Calculated properties

crystal & case & method & remark & p-type SBH (polarization into the interface) [eV] \\
\hline
shorted FeCAP made of (001)-oriented Pca21 Hf$_{0.5}$Zr$_{0.5}$O$_{2}$ and Rh(111) electrodes & 8 cation planes thick, ordered alloy, fcc Rh strained to fit the film, abrupt single-domain model, polarization counted from cubic fluorite & PBEsol with a finer k-mesh on r2SCAN+rVV10 geometries & the same calculation in HSE06 missed its lab check; the electrode is strained by up to 5.4% & 1.57 \\